DFT results

O_i near the a-HfO$_2$/a-In$_3$GaZn$_2$O$_8$ interface, 1.0 Å deep in amorphous HfO$_2$ measured from interface 1, +2 state with 2 Hf, 1 O and 1 Zn neighbours, -2 state with 1 Hf, 1 In and 1 Zn neighbours | HSE06 (remark: one site in one model; the glass itself may hold the carrier; includes a wider rearrangement of the stack; the defect moves or rebonds away from this site; not converged with the cell's size; this method missed its lab check) | (+2/+1) charge transition level above the VBM of amorphous In$_3$GaZn$_2$O$_8$ 0.23 eV | depth of the (+2/+1) defect level below the conduction band edge of amorphous In$_3$GaZn$_2$O$_8$ 2.03 eV | (+2/+1) charge transition level above the VBM of amorphous HfO$_2$ 0.66 eV | depth of the (+2/+1) defect level below the conduction band edge of amorphous HfO$_2$ 4.90 eV
O_i near the a-Al$_2$O$_3$/a-In$_3$GaZn$_2$O$_8$ interface, d = 1.3 Å from interface 1 into a-Al$_2$O$_3$, bonding: 2 O (q = +2), 3 Al (q = -2) | TASK (remark: one site in one model; one charge is only metastable; includes a wider rearrangement of the stack; not converged with the cell's size; its depth differs with its charge; the same calculation in HSE06 missed its lab check) | (+2/+1) charge transition level above the VBM of amorphous In$_3$GaZn$_2$O$_8$ -1.12 eV